First-principles data

HSE06 on r²SCAN geometries gives an O atom (of a hydroxyl; neighbours Ga at 2.03 Å (which has 5 O), In at 2.08 Å (4 O); H at 0.981 Å; 0.98 Å from the defect) at interstitial H (charge +1; as a hydroxyl; nearest metals Ga at 2.4 Å, In at 2.7 Å, Ga at 2.8 Å, Zn at 2.9 Å and In at 3.5 Å) in underdense amorphous InGaZnO₄ of density 5.53 g/cm³ (remark: such values missed their lab check; a learned potential made the glass) a ¹⁷O quadrupole coupling constant (C_Q) of 7.16 MHz and a quadrupole asymmetry parameter η of 0.59.